First-principles data

formula  system  method  result
SiF3-NHBH2 in an aqueous medium  before any attack on the bond shown by the dash  ωB97M-V/SMD//B3LYP-D4  Si(central)–N(leaving) Wiberg index 0.76; charge of the central Si in Knizia's intrinsic atomic orbital scheme 2.12 e; q_IAO(leaving N) -1.01 e; HOMO eigenvalue -11.646 eV; lowest unoccupied MO energy (orbital may be spatially diffuse) 0.733 eV
first transition state of the Si-N bond-breaking wet-etch reaction of Si(NH2)F2-NHSiH3 (SiN_x cluster model) with aqueous H2PO4⁻  3 further explicit waters, etchant at 1 mol/L, associative path; at this point: Si-O forms and H transfer  ωB97M-V/SMD//B3LYP-D4  Si(central)–N(leaving) Wiberg index 0.83; charge of the central Si in Knizia's intrinsic atomic orbital scheme 1.92 e; q_IAO(leaving N) -1.19 e; Wiberg index for the partially formed Si-O bond 0.20
third transition state in the aqueous cleavage of the Si-N bond of SiH(OH)2-NHSiH3 (a cluster model of silicon nitride) by HO2⁻ (keeping its O-O bond)  3 further explicit waters, etchant at 1 mol/L, associative path; at this point: Si-N breaks  ωB97M-V/SMD//B3LYP-D4  Si(central)–N(leaving) Wiberg index 0.19; charge of the central Si in Knizia's intrinsic atomic orbital scheme 1.61 e; q_IAO(leaving N) -0.98 e
third transition state in the aqueous cleavage of the Si-N bond of Si(OSiH3)(NH2)2-NHSiH3 (a cluster model of silicon oxynitride) by H3PO4 with H3O⁺  3 further explicit waters, etchant at 1 mol/L, its parts already together, associative path; at this point: H transfer  ωB97M-V/SMD//B3LYP-D4  Si(central)–N(leaving) Wiberg index 0.68; charge of the central Si in Knizia's intrinsic atomic orbital scheme 1.74 e; q_IAO(leaving N) -1.19 e
first transition state in the aqueous cleavage of the Si-N bond of Si(NH2)2-NH in the ring Si(NH2)2NH(SiH2NH)3 (a cluster model of silicon nitride) by H3PO4  3 further explicit waters, etchant at 1 mol/L, associative path; at this point: Si-O forms  ωB97M-V/SMD//B3LYP-D4  Si(central)–N(leaving) Wiberg index 0.80; charge of the central Si in Knizia's intrinsic atomic orbital scheme 1.77 e; q_IAO(leaving N) -1.17 e; Wiberg index for the partially formed Si-O bond 0.04
the first transition state in the aqueous cleavage of the Si-N bond of SiF3-NHSiH3 (a cluster model of silicon nitride) by acid hydrolysis with H3O⁺  4 further explicit waters, etchant at 1 mol/L, associative path; at this point: Si-O forms  ωB97M-V/SMD//B3LYP-D4  Si(central)–N(leaving) Wiberg index 0.84; charge of the central Si in Knizia's intrinsic atomic orbital scheme 2.01 e; q_IAO(leaving N) -1.19 e; Wiberg index for the partially formed Si-O bond 0.23
the fifth intermediate in the aqueous cleavage of the Si-N bond of Si(OSiH3)(NH2)2-NHSiH3 (a cluster model of silicon oxynitride) by H3PO4 with H3O⁺  3 further explicit waters, etchant at 1 mol/L, its parts already together, associative path; at this point: adduct  ωB97M-V/SMD//B3LYP-D4  Si(central)–N(leaving) Wiberg index 0.57; charge of the central Si in Knizia's intrinsic atomic orbital scheme 1.81 e; q_IAO(leaving N) -0.97 e